Computed values

With optB86b-vdW on r2SCAN geometries, we obtain for Co on Ir's site in IrO2 (space group P42/mnm) (remark: not checked against measurements) a solution energy of Co relative to bulk Co and bulk Ir of -0.45 eV. With optB86b-vdW on r2SCAN geometries, we obtain for Au on P's site in MoP (space group P-6m2) (rich limits set by the pure elements or spontaneous vacancies, ignoring other compounds) (remark: not checked against measurements) an Au impurity formation energy in the Mo-rich limit, referenced to bulk Au of 2.05 eV and an Au impurity formation energy in the P-rich limit, referenced to bulk Au of 3.42 eV. Calculations on Cr on Si's site in TiSi2 (space group Cmcm) (the lowest of the inequivalent sites, rich limits set by the pure elements or spontaneous vacancies, ignoring other compounds) with PBEsol on r2SCAN geometries (remark: not checked against measurements) yield a Cr impurity formation energy in the Ti-rich limit, referenced to bulk Cr of 0.47 eV and a Cr impurity formation energy in the Si-rich limit, referenced to bulk Cr of 1.48 eV. With PBEsol on r2SCAN geometries, we obtain for In_Al in cubic AuAl2 (space group #225) (chemical-potential range limited by precipitation of the pure elements or by vacancies forming spontaneously, without other compounds as competing phases) (remark: not checked against measurements) an In impurity formation energy in the Au-rich limit, referenced to bulk In of -0.06 eV and an In impurity formation energy in the Al-rich limit, referenced to bulk In of 0.62 eV. With PBEsol on r2SCAN geometries, we obtain for one excess W atom in hydrogenated a-SiN at 20 at.% H (charge state +2, EF at midgap, averaged over the lowest-energy site of each cell) (remark: not checked against measurements; the glass is a bond-switching model; the glass settled further in some cells; this method may prefer other sites) an E_sol (ref. bulk W) of 4.13 eV and a formation energy with μ_W set to the energy of an isolated W atom of -5.02 eV. With r2SCAN meta-GGA, we obtain for O trapped at a vacancy of C in ZrC (space group Fm-3m) (O next to 6 Zr, including the vacancy's formation, O taken from H2O with release of H2, removed C referred to the pure element) (remark: not checked against measurements) a dissolution energy neglecting zero-point vibrations of -2.22 eV and a zero-point-corrected energy of solution ΔE_sol of -2.46 eV. With PBE0-D3(BJ) on r2SCAN+rVV10 geometries, we obtain for one Kr atom in GeS2 in the amorphous state (min.-energy site, 1 cell, d(center–nearest atom) = 3.19 Å in pristine glass, min. contact d(Kr···Ge) = 3.41 Å) (remark: not checked against measurements; a learned potential made the glass) a dissolution energy (referenced to the free gas, negative if favorable) of -0.16 eV. Calculations on Pt_Mo in orthorhombic MoN (space group #62) with PBEsol on r2SCAN geometries (remark: not checked against measurements; the perfect host can distort, which makes this less sure) yield a solution energy of Pt relative to bulk Pt and bulk Mo of 3.93 eV. Calculations on one CO molecule in TiSi2O6 in the amorphous state (min.-energy site, 1 cell, d(center–nearest atom) = 2.62 Å in pristine glass, min. contact d(C···Ti) = 2.60 Å) with PBE0-D3(BJ) on r2SCAN+rVV10 geometries (remark: not checked against measurements; a learned potential made the glass; bonds of the glass change; counted from a lower form of the glass) yield a dissolution energy (referenced to the free gas, negative if favorable) of -0.24 eV. With PBEsol on r2SCAN geometries, we obtain for an extra Ir atom in amorphous Ta36Si14N50 (relaxed from the largest voids, mean over sites) (remark: not checked against measurements; a learned potential made the glass; the glass settled further at some sites; an estimate, as the glass settled further at some sites) an E_sol (ref. bulk Ir) of 0.33 eV. Calculations on interstitial Pd in amorphous TaB2 (geometry-optimized from the largest cavities, site average) with PBEsol on r2SCAN geometries (remark: not checked against measurements; a learned potential made the glass; the glass settled further at some sites) yield an E_sol (ref. bulk Pd) of 0.41 eV. With RPBE on r2SCAN geometries, we obtain for Be_Mo in tetragonal MoSi2 (space group #139) (remark: not checked against measurements; may not be converged with the cell's size) a solution energy of Be relative to bulk Be and bulk Mo of 3.74 eV. With r2SCAN meta-GGA, we obtain for fluorine trapped by the carbon vacancy in cubic NbC (space group #225) (F coordination: 6 Nb + 12 C, vacancy E_f included, F ref.: HF with H2 evolved, C ref.: pure element) (remark: not checked against measurements; the defect's cell may have distorted, which slightly raises its energy) a dissolution energy neglecting zero-point vibrations of 0.16 eV and a zero-point-corrected energy of solution ΔE_sol of 0.08 eV. With r2SCAN meta-GGA, we obtain for interstitial Co in amorphous Ta3N5 (charge state +3, EF at midgap, averaged over the lowest-energy site of each cell) (remark: not checked against measurements; a learned potential made the glass; the glass settled further in some cells) an E_sol (ref. bulk Co) of -0.70 eV and a formation energy with μ_Co set to the energy of an isolated Co atom of -5.33 eV. With optB86b-vdW on r2SCAN geometries, we obtain for Re_i in tetragonal TiTaN2 (space group #141) (chemically ordered alloy) (remark: not checked against measurements) a dissolution energy of Re, referenced to bulk Re of 9.10 eV. Calculations on Ag_Mo in cubic Mo3Si (space group #223) with r2SCAN meta-GGA (remark: not checked against measurements) yield a solution energy of Ag relative to bulk Ag and bulk Mo of 3.19 eV.